Formula & Space group & System & Theory & Remark & Result & lab value \\
\hline
InAl3N2As2 & P3m1 & +2.4% shear strain between [1-100] and [11-20] & HSE06 & - & theoretical band gap Eg 0.00 eV & - \\
HgPbSSe & P6₃mc, hexagonal & - & r2SCAN & - & E_f -0.32 eV per atom & - \\
Mg₃BN₃ & P6₃/m, hexagonal & - & PET-OMAD-S (machine-learned potential) & - & bulk elastic modulus 137 GPa & - \\
CuSiSO₂ & Pmc2₁, orthorhombic & at 4 gigapascals & HISS & doubtful & magnetization M 0.20 μB per atom & - \\
Sr2CdMoO6 & I4/m & on the lattice of Sr2ZnMoO6 & HSE12 & - & theoretical band gap Eg 4.23 eV & - \\
α-rhombohedral B & - & +1.5% [112̄0] uniaxial strain & PBEsol & - & ΔE vs. the undeformed cell 2.006 meV atom⁻¹; σ (uniaxial, tension positive) 5.940 GPa & - \\
LiCuIn₂Te₂Se₂ & Fmm2, orthorhombic & - & PBE0-1/3 & - & isotropic aggregate VS 1.891 km s⁻¹; Debye temperature derived from elastic moduli 206.8 K & - \\
wurtzite CdS & - & at 6 gigapascals & DD-r2SCANH & - & theoretical Eg (direct) 2.792 eV & CdS (P63mc) at ambient pressure: band gap 2.53 eV (298 K) \\
Cd2Zn4TeSSe4 & P1 & - & PBEsol & - & V/N 24.4 Å³ per atom & - \\
hafnium selenide (Hf₃Se) & Cmcm, orthorhombic & - & r2SCAN & - & E_f -0.63 eV per atom & - \\
Mg₂PbHg₃Se₃Te₃ & Cm, monoclinic & - & HSE06 & - & V/N 32.6 Å³ per atom & - \\
ordered CdAs₀.₇₅P₁.₂₅ & P2, monoclinic & - & r2SCAN & - & ρ_calc 4.882 g/cc; average nearest-neighbour interatomic distance 2.392 Å; cell length a 4.566 Å; unit-cell edge length b 7.650 Å; c lattice constant 8.075 Å; lattice angle β of the conventional cell 90.21 deg & - \\
Sr₂AgAuCu₂Si₄ & C222, orthorhombic & - & HSE06 & without LO-TO splitting & maximum zone-center phonon frequency (no LO-TO splitting) 386 cm^-1 & - \\
NiRh₂ intermetallic & I4/mmm, tetragonal & - & HSE06 & - & bulk elastic modulus 262 GPa & - \\
Al₂CO & R3̄m, rhombohedral & - & mBJ & - & me* 0.34 m_e & - \\
ordered In₁.₅Ga₀.₅NAs & Cm, monoclinic & (010) biaxial strain, ε = +0.5% & r2SCAN & - & distance from nitrogen to the furthest atom in its first coordination sphere 2.264 Å; lattice strain perpendicular to the (010) planes -0.318 % & - \\
Bi₂OS₂ & Ibam, orthorhombic & - & r2SCAN+D3(BJ) & - & mean high-frequency relative permittivity 10.77; polarization-averaged long-wavelength refractive index 3.282 & - \\
VRuCuAu intermetallic & Pmmm, orthorhombic & - & LDA & doubtful: it includes the strain energy of another functional's geometry & E_f 0.05 eV per atom & - \\
ordered In₀.₈Ga₀.₂P & I4̄, tetragonal & -4.5% [100] uniaxial strain & HLE17 & - & theoretical band gap Eg 0.99 eV & unstrained In0.8Ga0.2P (alloy, F-43m): band gap 1.54 eV (single crystal, 300 K, direct, absorption) \\
strontium silver copper silicide (SrAgCuSi₂) & I4̄m2, tetragonal & - & PBEsol & - & electrical resistivity at 300 K 10.8 μΩ cm & - \\
Au₂CdSiSe₂Te₂ & C2, monoclinic & - & PBEsol & - & ρ_calc 7.553 g/cc; average nearest-neighbour interatomic distance 2.492 Å; cell length a 12.55 Å; unit-cell edge length b 6.000 Å; c lattice constant 6.254 Å; lattice angle β of the conventional cell 117.8 deg & - \\
Ag₃PdNi intermetallic & P2/m, monoclinic & at 4 gigapascals & HSE12 & doubtful: the cell isn't fully relaxed & density of states N(E) averaged over approximately EF ± 0.2 eV 0.216 states/eV per atom; spin polarisation near the Fermi level -1.35 %; maximum local spin moment 1.023 Bohr magnetons & - \\
In₂H₂IBr₃ & P3m1, trigonal & - & r2SCAN+D3(BJ) & - & ρ_calc 5.628 g/cc; average nearest-neighbour interatomic distance 2.545 Å; cell length a 3.709 Å; c lattice constant 14.82 Å; ⟨d⟩ from the In site to its 3 NNs 2.142 Å & - \\
V5Ru & Cmmm & - & TPSS & - & density of states N(E) averaged over approximately EF ± 0.2 eV 0.982 states/eV per atom & - \\